Computed values

compound	system	functional	remark	result
an extra F atom in amorphous Ru80P20	in one cell, at the highest saddle of the easiest endless path, with nearby atoms Ru 2.00, Ru 2.12, P 2.16 Å away, without zero-point energy	r²SCAN	not checked against measurements; for H in metallic glasses such barriers are mostly above the measured ones; a learned potential made the glass	activation energy of permeation (per atom, from F2 gas) 1.11 eV
an extra H atom in amorphous W4N	in one cell, at the highest saddle of the easiest endless path, with nearby atoms W 1.76, W 1.77, W 1.79 Å away, without zero-point energy	PBEsol on rescaled r2SCAN geometries	not checked against measurements; for H in metallic glasses such barriers are mostly above the measured ones; a learned potential made the glass	activation energy of permeation (per atom, from H2 gas) 0.69 eV; activation energy of diffusion 1.07 eV